First-principles data

zinc blende gallium arsenide in F-43m, no. 216, -2% biaxial strain in the (001) plane; bond-order (force field); frequency of the lowest Γ-point optical mode (negative values denote imaginary frequencies): 311.2 1/cm
α-manganese sulfide in Fm-3m, no. 225, on the lattice of MnSe; PBE; average DOS within approximately ±0.2 eV of the Fermi level: 0.438 states/eV per atom; ⟨v_F⟩: 4.645 10⁵ m/s; spin polarization near the Fermi level: 16.94 %; highest spin magnetic moment among all atomic sites: 4.190 μ_B [lab value: unstrained MnS (α, Fm-3m): ordered moment = 5 μB (for Mn, low temperature, neutron diffraction)]
ZrSnP2Cl2, 2D slab; PBEsol (remark: doubtful); ionization potential (IP): 5.53 eV
Ce2ZrO6 in P-3m1, no. 164; MACE-MPA-0+D3(BJ) (machine-learned potential); V/N: 12.6 Å^3/atom